DFT results

formula, symmetry, case, functional, result
Bi6 O12 Te1, R-3, -, BSE on r2SCAN, O K-edge linear dichroism 0.91 Mb; Bethe-Salpeter exciton binding energy E_b of the first O 1s absorption peak -0.2 eV
ZnAl2, P-3m1, (01-12) surface, DFT-r2SCAN, workfunction 4.11 eV
B1 Fe1 Ta1, P-62m, -, DFT-r2SCAN, formation energy from the elements -0.56 eV per atom
MgHgTe2, R3m, -, HSEsol, calculated E_g^dir 0.98 eV; calculated band gap in the presence of spin-orbit coupling 0.69 eV; mass per unit volume 5.95 g/cm³; energy above the lowest-energy combination of other phases 9 meV per atom